First-principles data

When In₅N₂P₃ (010) (Cm, monoclinic) (thickness t = 5.8 Å) is calculated with r2SCAN+D4 (remark: doubtful: it includes the strain energy of another functional's geometry), the surface energy per unit area is 0.96 J m⁻².
We ran PET-MAD-S 1.6 (machine-learned potential) on Ca2Ag3Au5P4 (Pm) (remark: doubtful: the cell and its end members may not have kept one structure) and found that its mixing enthalpy with respect to P42/mnm CaAg₄P₂ and P42/mnm CaAu₄P₂ is -11.36 meV per atom.
When CaBiTeSeBr (C2/m) is calculated with PBEsol, the harmonic average of the effective mass of holes over crystal directions is 1.659 mₑ and the mixing enthalpy with respect to C2/m CaBiSe₂Br and C2/m CaBiTe₂Br is 0.841 meV per atom.
We ran PET-MAD-S 1.6 (machine-learned potential) on the (10-10) facet of calcium antimonide (CaSb) (P6₃/mmc, hexagonal) (thickness t = 8.2 Å) (remark: doubtful: the cells may differ in a second way, such as a distortion that only some of them made, so their differences needn't come from the stated change) and found that its surface energy per unit area is 0.57 J m⁻².
We ran TM on selenium substituting for nitrogen (next to 4 Hf, 1 Nb and 1 Zr) in hafnium zirconium niobium nitride (HfZr₃NbN₅) (I4mm, tetragonal) (1/25 substitution) and found that its DOS near EF (about ±0.4 eV) is 0.346 states/eV per atom.
When SrS6 (C2/c) is calculated with OFR2, the conduction-band effective mass is 1.19 mₑ.
When indium tin selenide (InSn₃Se₄) (P4/mmm, tetragonal) is calculated with optPBE-vdW, the DOS near EF (about ±0.4 eV) is 0.223 states/eV per atom.
When a neutral native rhodium interstitial in mercury rhodium fluoride (HgRhF₆) (R-3, rhombohedral) (32-atom supercell) is calculated with r2SCANh, the calculated largest gap near EF is 1.742 eV, the calculated E_LUMO − E_HOMO is 0.000 eV, the total spin moment ms of the cell is 1 μ_B and the largest atomic spin magnetic moment is 0.212 μ_B.
We ran HSE12s on the (001) facet of BaMgAg intermetallic (Pnma, orthorhombic) (thickness t = 9.0 Å) and found that its work function Φ is 2.19 eV.
When the (001) facet of Ni₂Al₅ intermetallic (C2/c, monoclinic) (thickness t = 9.9 Å) is calculated with PBEsol, the average nearest-neighbor distance ⟨dNN⟩ is 2.393 angstrom, the film thickness (nucleus to nucleus) is 8.604 angstrom and the shortest interatomic distance is 2.273 angstrom.
We ran PBEsol on silicon substituting for germanium in barium indium germanide (BaIn₄Ge₂) (P4₂/mnm, tetragonal) (1/8 substitution) and found that its substitution energy E_sub is 0.40 eV.
When the (11-20) facet of magnesium lead tin sulfide (MgPb₂Sn₂S₅) (R3m, rhombohedral) (thickness t = 4.0 Å) is calculated with r2SCAN, the surface energy per unit area is 0.12 J m⁻².
When SrGe₂IBr₅ (Cm, monoclinic) is calculated with r2SCAN+rVV10, the heat of formation is -1.30 eV atom⁻¹.
When a neutral tin antisite on the silicon site (site 2 of 7) in GeSi₇C₇Sn (Cm, monoclinic) (48-atom supercell) is calculated with rMS-RPBEl, the DOS near EF (about ±0.4 eV) is 0.073 states/eV per atom.
When a neutral tellurium vacancy defect in CdZn₂STe₂ (I-4m2, tetragonal) (30-atom cell, μi = μi(pure element)) is calculated with HSE06, the formation energy is 2.29 eV.
We ran LDA on a two-dimensional crystal of ordered Sn₀.₅Ge₀.₅Te (R3m, rhombohedral) (1-layer slab) (remark: doubtful) and found that its ionization potential (IP) is 5.02 eV.